{"compound": "indium gallium zinc oxide", "space_group": "R3m", "system": "lead substitutional on indium (Pb(In)), orientationally averaged, ordered configuration, +1 charge state, without scattering by free carriers", "method": "PBEsol (partly with r2SCAN force constants) + T-matrix and Boltzmann transport", "remark": "the same calculation in r2SCAN missed its lab check on dopants that give free carriers; the defect's scattering is probably a little low; the real, disordered material conducts heat much less well", "critical defect density nc for a 10% loss of lattice thermal conductivity (LTC) at 300 K [cm^-3]": 8e+19}
{"compound": "3C-silicon carbide", "system": "iron substitutional on silicon (Fe(Si)), charge state +2, 2 unpaired electrons, free-carrier scattering neglected", "method": "r2SCAN + T-matrix and Boltzmann transport", "remark": "this method missed its lab check on dopants that give free carriers; the defect's scattering is probably a little low; leaves out scattering by the defect's spin or reorientation; may not be converged in the phonon mesh", "critical defect density nc for a 10% loss of lattice thermal conductivity (LTC) at 300 K [cm^-3]": 5.9e+18, "critical defect density nc for a 50% loss of lattice thermal conductivity (LTC) at 300 K [cm^-3]": 1.2e+20}
{"compound": "gallium nitride", "system": "tantalum in an interstitial position (Ta(i)), direction-averaged, defect charge +3, carrier-phonon scattering not included", "method": "HSE06 (partly with r2SCAN force constants) + T-matrix and Boltzmann transport", "remark": "the same calculation in r2SCAN missed its lab check on dopants that give free carriers; the defect's scattering is probably a little low; rough, as a distortion around the defect is nearly unstable", "critical defect density nc for a 10% loss of lattice thermal conductivity (LTC) at 300 K [cm^-3]": 1.1e+18, "critical defect density nc for a 50% loss of lattice thermal conductivity (LTC) at 300 K [cm^-3]": 1.6e+19}
{"compound": "zinc telluride", "system": "tin substitutional on zinc (Sn(Zn)), charge-neutral defect, Sn relaxed from the lattice site to an interstitial-like position next to a vacancy", "method": "HSE06 (partly with r2SCAN force constants) + T-matrix and Boltzmann transport", "remark": "the same calculation in r2SCAN missed its lab check", "critical defect density nc for a 10% loss of lattice thermal conductivity (LTC) at 300 K [cm^-3]": 5.3e+18, "critical defect density nc for a 50% loss of lattice thermal conductivity (LTC) at 300 K [cm^-3]": 7.4e+19}
{"compound": "C", "space_group": "Fd-3m", "system": "Co on C's site, charge -2, 3 unpaired electrons, no free-carrier scattering", "method": "PBEsol (partly with r2SCAN force constants) + T-matrix and Boltzmann transport", "remark": "the same calculation in r2SCAN missed its lab check on dopants that give free carriers; leaves out scattering by the defect's spin or reorientation; from a small supercell, whose images affect the defect strongly", "critical defect density nc for a 10% loss of lattice thermal conductivity (LTC) at 300 K [cm^-3]": 1.4e+18, "critical defect density nc for a 50% loss of lattice thermal conductivity (LTC) at 300 K [cm^-3]": 2.2e+19}